Calculated properties

| Crystal | Space group | Functional | Real part of the relative permittivity at 633 nm | Imaginary part of the dielectric constant at a wavelength of 633 nm |
|---|---|---|---|---|
| CaPd3Al | Cm | r2SCAN | -4.8 | 15 |
| La2IrAu | P2_1/m | r2SCAN | 7.0 | 17 |
| Y3Au4Zn4 | Immm | r2SCAN | -10 | 11 |
| TaNb3W2Mo6 | Immm | r2SCAN | -3.0 | 28 |
| Hf4CN3 | Pm-3m | r2SCAN | -11 | 2.9 |
| HfCoPtZn | F-43m | r2SCAN | 4.5 | 18 |
| Zr4BiSbP2 | P-6m2 | r2SCAN | 5.7 | 17 |
| Ti2PdPt5 | Pbam | r2SCAN | 17 | 48 |
| LaRhCuAl5 | Imm2 | r2SCAN | -0.03 | 24 |
| Sc2MgIr4Ga | P4/mmm | r2SCAN | -5.1 | 24 |
| TaRh6Sn | P4/mmm | r2SCAN | 4.9 | 32 |
| Sr2IrPtZn6 | Fm-3m | r2SCAN | 7.8 | 6.9 |
| CuAl | P6/mmm | r2SCAN | -9.4 | 13 |
| LaScTaIr2 | I-4m2 | r2SCAN | -1.1 | 24 |
| LaGa2Al3 | C2/m | r2SCAN | -9.7 | 29 |
| Cu14InGa | P4/mmm | r2SCAN | -13 | 5.1 |